Calculated properties

We ran rev-vdW-DF2 on r2SCAN+rVV10 geometries on one triplet O2 molecule in amorphous SiO2 of low density (at one cell's lowest site, centred 3.15 Å from the nearest atom of the undisturbed glass, closest contact O to O 3.11 Å) (remark: not checked against measurements; the glass is a bond-switching model; the search can miss sites where the gas takes an electron or reacts) and found that its solution energy (from the free gas, negative if bound) is -0.25 eV.

We ran LAK on r2SCAN geometries on underdense amorphous InGaZnO4 of density 5.53 g/cm³ (free of defects) (remark: such values missed their lab check, which had only other elements; a learned potential made the glass) and found that its mean size of the quadrupole coupling C_Q of ¹¹⁵In (mean over 8 quenched samples) is 203 MHz, its mean size of the quadrupole coupling C_Q of ¹¹⁵In (lowest of 8 quenched samples) is 186 MHz, its mean size of the quadrupole coupling C_Q of ¹¹⁵In (highest of 8 quenched samples) is 224 MHz and its scatter (1σ) of the mean size of the quadrupole coupling C_Q of ¹¹⁵In (over 8 quenched samples) is 12 MHz.

We ran RPBE ΔSCF on r2SCAN+rVV10 geometries on an O atom (bonded to 3 Ru of the surface) of reacted N2O (split into N2 (on Ru) and O (on Ru)) on (2×2)-O/Ru(0001) (0.25 ML, hcp hollow) (adsorbate coverage of 0.99 per nm²) (remark: other products may be lower) and found that its core-level O 1s binding energy (from the Fermi level, calibrated to one measured line) is 530.07 eV.

We ran HSE06-D3(BJ)//r2SCAN+rVV10 on tetrakis(ethylmethylamido)hafnium adsorbed on β-Si3N4(0001) with 6.0 OH/nm² and 6.0 NH/nm² (A = 1.50 nm² per cell) (remark: not checked against measurements; the slab has a lower form) and found that its molecular adsorption energy (negative if bound) is -1.20 eV.

When the point defect Y_Al in sapphire (Al2O3) (charge +1, spin 1/2, about C1 symmetry, nucleus: Al with 6 O at 1.84 to 1.96 Å, 1.94 Å from the atom with the most spin) is calculated with HSE (remark: the isotropic part lacks core polarization), the principal ²⁷Al hyperfine value (smallest in size) is -12.3 MHz, the principal ²⁷Al hyperfine value (middle in size) is -17.2 MHz and the principal ²⁷Al hyperfine value (largest in size) is -17.4 MHz.

When Fe_i-In_Si in Si (charge +1, spin 2, about Cs symmetry, nucleus: Si with 3 Si at 2.34 to 2.38 Å, 1 Fe at 2.41 Å and 1 In at 2.65 Å, 2.41 Å from the atom with the most spin, mean of 2 alike) is calculated with HSE (remark: the isotropic part lacks core polarization), the principal ²⁹Si hyperfine value (smallest in size) is -0.95 MHz, the principal ²⁹Si hyperfine value (middle in size) is 1.63 MHz and the principal ²⁹Si hyperfine value (largest in size) is -10.0 MHz.

When gaseous WF3Cl3⁺ (doublet, cation of: trichlorotrifluorotungsten) is calculated with ωB97X-D3(BJ), the Hirshfeld spin population on each F atom is 0.00, the lowest Hirshfeld spin population on one Cl atom is 0.00 and the highest Hirshfeld spin population on one Cl atom is 0.57.

We ran GGA-PBEsol on HfO2 with the tetragonal P42/nmc structure (in-plane lattice fixed to the polar phase's (001) plane at -2% biaxial strain, most stable orientation of this phase) (remark: not checked against measurements) and found that its shortest edge of the pseudocubic cell is 4.917 Å, its middle edge of the pseudocubic cell is 5.124 Å and its longest edge of the pseudocubic cell is 5.188 Å.

When the reaction MoCp2H2 → C10H11Mo* + H* (by C-H scission; MoCp2H2 = bis(cyclopentadienyl)dihydridomolybdenum) on bare Mo(110) (1.12 nm² cell) is calculated with optB88-vdW//r2SCAN+rVV10 (remark: r2SCAN+rVV10 missed its lab check on barriers; the adsorbed molecule has a nearly broken bond), the activation barrier (from the adsorbed state) is 0.49 eV.

When the first transition state in the aqueous cleavage of the Si-F bond of Si(OSiH3)(OH)2-F (a cluster model of fluorinated SiO2) by water (helped by HF) (3 further explicit waters, etchant at 1 mol/L, associative path; at this point: Si-O forms and H transfer) is calculated with ωB97M-V/SMD//B3LYP-D4, the Si-F Wiberg bond order (bond to the leaving group) is 0.51, the intrinsic atomic orbital charge on the central Si is 1.92 e, the intrinsic atomic orbital charge on the leaving F is -0.63 e and the Si-O Wiberg bond order (forming bond) is 0.38.

When the aqueous cleavage of the Si-O bond of Si(CH3)(OH)2-OSiH3 (a cluster model of a low-k organosilicate) by H3PO4 with H3O⁺ (3 further explicit waters, etchant at 1 mol/L, its parts already together, associative path) is calculated with ωB97M-V/C-PCM//B3LYP-D4 (remark: this method missed its lab check), the Gibbs energy barrier at 25 °C (largest rise from the reactants or any minimum reached first) is 82.8 kJ/mol and the log10 of the Eyring rate per bond in s⁻¹ (25 °C, 1 mol/L of preassociated etchant) is -1.7.

When an O atom (bonded to 3 In; to 4 In without the defect; 3.28 Å from the defect) at an O vacancy (charge +2; the missing O was bonded to 4 In; nearest metals In at 2.0 Å, In at 2.2 Å, In at 2.3 Å, In at 3.0 Å and Ga at 3.2 Å) in amorphous In-Ga oxide (In:Ga = 3:1) is calculated with HSE06 on r2SCAN geometries (remark: such values missed their lab check; a learned potential made the glass), the quadrupole coupling C_Q of ¹⁷O is 4.38 MHz.

When the reaction CHCNH2* → CCNH2* + H* on Ni/Si-terminated NiSi(111) is calculated with harmonic transition-state theory on RPBE//rev-vdW-DF2, the log10 of the forward rate constant in s⁻¹ (200 °C) is -6.6, the log10 of the forward rate constant in s⁻¹ (300 °C) is -3.2, the log10 of the forward rate constant in s⁻¹ (400 °C) is -0.7, the log10 of the backward rate constant in s⁻¹ (300 °C, per site at unit coverages) is 0.8 and the log10 of the reaction probability per collision from the gas (300 °C) is -0.7.

We ran rev-vdW-DF2//r2SCAN+rVV10 on the etch reaction LaF3(s) + 2 CH4(g) → LaF(CH3)2(g) + 2 HF(g) of bulk LaF3 in P-3c1 (remark: only r2SCAN+rVV10 has a lab check's verdict) and found that its overall reaction energy per atom removed is 9.58 eV.

We ran r2SCAN-D4//ωB97X-D3(BJ) on the gas-phase dissociative electron attachment e⁻ + ZrCl3(OMe) → ZrCl2(OMe) + Cl⁻ (remark: not checked against measurements) and found that its thermochemical threshold energy at 0 K is 1.45 eV.

We ran a mean-field microkinetic model on optB88-vdW//rev-vdW-DF2 (worse than guessing on published processes) on thermal ALD of TiSi2 on Si-terminated C49-TiSi2(021) (axes a < c < b) from TiCl4, then SiH4, then H2 (doses: 10 Pa for 2 s then 100 Pa for 10 s then 100 Pa for 10 s, with 5 s purges) (remark: this model missed its lab check; some by-products' volatility is assumed; no growth of TiSi2; that may be false, as this functional puts deposition too far uphill) and found that its net Si growth per cycle (100 °C) is 0.00 atoms/nm², its net Ti growth per cycle (100 °C) is 0.00 atoms/nm², its net Si growth per cycle (200 °C) is 0.033 atoms/nm² and its net Ti growth per cycle (200 °C) is 0.016 atoms/nm².